crystal	space group	method	calculated electronic band gap [eV]
Zr2Sn3S6Se4	P3m1	GLLB-SC	1.4
GaPtRuMn	R3m, rhombohedral	HSE06	0.0